Computed values

Compound; Space group; Case; Method; Remark; Density of states within about 0.4 eV of the Fermi level [states/eV per atom]
tetragonal MgGa3; I4/mmm; -; r2SCAN-L; -; 0.348
Hf3Zn3N; Fd-3m; Se substituting for N, 1 in 4; r2SCAN+SOC; -; 0.534
orthorhombic HfZr2N; Cmc21; -; r2SCAN+D3(BJ); -; 0.604
trigonal ordered PtS0.4Se0.6Te; P3m1; Sb replacing Te (Sb_Te) (site 4 of 5), 1-in-15 replacement; HISS; -; 0.167
Ca3Cu7Ga2; C2/m; -; HSEsol; -; 0.377
hexagonal Ba6GaBi2; P-62m; -; HSE; -; 0.846
tetragonal WPt6In; P4/mmm; Ga replacing In (Ga_In), 1-in-4 replacement; r²SCAN; -; 0.613
tetragonal CaNiSb2; P4/nmm; -; r2SCAN+rVV10; -; 0.539
monoclinic V4Cr5; C2/m; -; GGA-PBEsol; -; 0.782
Ca2CuO3; Immm; -; r²SCAN; -; 0.125
trigonal Si3C; P-3m1; As replacing Si (As_Si) (next to 1 C), 16.7% As-doped; LAK; doubtful: it relaxed to a cell whose proportions differ from the given one's by over 8%; 0.290
orthorhombic Ba4Au3Al; Pmm2; neutral antisite Al on the Au sublattice (Al_Au) (site 1 of 3), calculated in a cell of 32 atoms; GGA-PBEsol; -; 0.802
hexagonal IrAl3; P63/mmc; In replacing Ir (In_Ir), 25% In-doped; r2SCAN+SOC; -; 0.198
rhombohedral Zr2Nb3Fe; R-3m; Ru replacing Fe (Ru_Fe), 1-in-4 replacement; HSE; -; 0.672
Ag5Zn2Ga4; C2/m; -; GGA-PBEsol; -; 0.281
Hf4IrAu; P4/mmm; In substituting for Au, 25% In; HSE12; -; 0.361